Calculated properties

crystal; system; functional; result
the product complex of the gas-phase protolysis ScHCl2 + H2 → ScH2Cl + HCl; singlet; ωB97X-D3(BJ); "Sc-Cl distance (bond that the reaction breaks) 2.66 Å; Sc-Cl Mayer bond order (bond that the reaction breaks) 0.34; H-H distance (bond that the reaction breaks) 3.89 Å; H-H Mayer bond order (bond that the reaction breaks) 0.00; Sc-H distance (bond that the reaction forms) 1.80 Å; Sc-H Mayer bond order (bond that the reaction forms) 0.96"
gas-phase ligand exchange Sc(Me-amd)Cp2 + SiH2Cl2 → ScCp2Cl + SiH2ClN(C(CH3)(NCH3))(CH3); Me-amd: N,N'-dimethylacetamidinate; ωB97X-D3(BJ); "Sc-Cl distance (new bond in the first product) 2.37 Å; Sc-Cl Mayer bond order (new bond in the first product) 1.00; Hirshfeld charge on the Sc in the first product 0.44 e; Si-N distance (new bond in the second product) 1.79 Å; Si-N Mayer bond order (new bond in the second product) 1.37; Hirshfeld charge on the Si in the second product 0.33 e"